Relaxed structures from a DFT study of the aqueous cleavage of the Si-O bond of Si(CH3)(OH)2-OSiH3 (a cluster model of a low-k organosilicate) by H3PO4; 1 further explicit water

They can include metastable forms and fragments. Learned potentials proposed many of the starting structures.

The reactants' complex (1 C, 13 H, 8 O, 1 P and 2 Si atoms, singlet), relaxed in B3LYP-D4 in a continuum of water:
25
pbc="F F F"
C -2.68 0.625 -1.45
Si -1.03 -0.006 -0.96
O -1 -0.332 0.656
O 0.172 1.135 -1.134
O -0.624 -1.336 -1.81
Si 0.562 -2.328 -2.384
O -0.535 1.693 2.328
P 1 2.065 2.334
O 1.804 0.781 2.774
O 1.292 3.191 3.239
O 1.406 2.398 0.846
O 1.206 -1.544 1.612
H -2.67 0.952 -2.502
H -2.964 1.485 -0.823
H -3.446 -0.158 -1.337
H -0.253 -0.892 0.996
H 0.347 1.531 -2.002
H 1.196 -1.709 -3.572
H 1.588 -2.551 -1.335
H -0.063 -3.616 -2.76
H -0.799 0.939 1.723
H 1.606 -0.083 2.308
H 0.953 1.899 0.103
H 1.807 -1.853 0.913
H 1.125 -2.285 2.235

The products' complex (1 C, 13 H, 8 O, 1 P and 2 Si atoms, singlet), relaxed in B3LYP-D4 in a continuum of water:
25
pbc="F F F"
C 3.05 -0.617 -1.392
Si 1.333 -0.531 -0.759
O 1.168 -1.031 0.811
O 0.322 -1.34 -1.747
O -2.191 -0.954 -0.827
Si -2.847 -1.678 0.514
O 0.109 3.394 -1.225
P -0.267 2.106 -0.396
O 0.883 1.072 -0.649
O -0.153 2.538 1.096
O -1.6 1.626 -0.834
O 0.038 0.584 2.714
H 3.403 -1.661 -1.396
H 3.106 -0.229 -2.421
H 3.725 -0.025 -0.755
H 1.298 -1.966 1.03
H -0.636 -1.338 -1.495
H -2.291 -1.088 1.757
H -2.495 -3.113 0.428
H -4.323 -1.524 0.53
H 0.949 3.825 -0.987
H -2.076 0.037 -0.829
H -0.106 1.767 1.787
H -0.841 0.234 2.932
H 0.441 -0.089 2.115

An intermediate (1 C, 13 H, 8 O, 1 P and 2 Si atoms, singlet), relaxed in B3LYP-D4 in a continuum of water:
25
pbc="F F F"
C -1.105 0.521 1.322
Si 0.072 0.598 -0.108
O -0.292 1.546 -1.418
O 1.224 -0.602 -0.27
O -1.203 -0.708 -1.109
Si -1.954 -0.442 -2.59
O 3.471 0.548 0.535
P 2.609 1.653 1.281
O 3.367 2.915 1.398
O 2.195 1.03 2.693
O 1.255 1.741 0.55
O -1.761 -2.908 0.156
H -2.104 0.865 1.009
H -1.211 -0.515 1.678
H -0.765 1.144 2.161
H 0.221 2.363 -1.5
H 0.971 -1.417 -0.727
H -2.874 0.711 -2.505
H -0.943 -0.241 -3.647
H -2.727 -1.677 -2.864
H 2.864 -0.14 0.152
H -1.42 -1.566 -0.616
H 2.928 0.934 3.326
H -1.103 -3.6 -0.019
H -1.713 -2.755 1.114
